We ran PBEsol ΔSCF on r²SCAN+rVV10 geometries on a surface Co atom (bonded to 9 Co, and to Cl and Mo of the adsorbate; 0.1 Å above the adsorbate-free surface's top heavy atom) beside reacted MoO2Cl2 (split into ClMoO2 (on Co) and Cl (on Co)) on bare Co(0001) (coverage 1.19 per nm²) (remark: its lab check passed, but had no case like this; other products may be lower; about the mean of a spin-split line) and found that its core-level Co 2p3/2 binding-energy shift (relative to the substrate's own line) is -0.18 eV.
We ran r²SCAN ΔSCF on r²SCAN+rVV10 geometries on a surface Co atom (bonded to 7 Si, and to Sn of the adsorbate; 0.3 Å below the adsorbate-free surface's top heavy atom) beside intact adsorbed Sn(NMe2)4 on Si-terminated bare CoSi₂(111) surface (outermost trilayer Si-Co-Si) (θ = 0.91 nm⁻²) (remark: its lab check passed, but had no case like this; partly dissociated, with a bond stretched by over 18%; at best metastable, as a reacted form is lower) and found that its core-level Co 2p3/2 binding-energy shift (relative to the substrate's own line) is -0.07 eV, its initial-state part of the Co 2p3/2 shift (relative to the substrate's own line) is 0.09 eV and its final-state (screening) part of the Co 2p3/2 shift (relative to the substrate's own line) is -0.16 eV.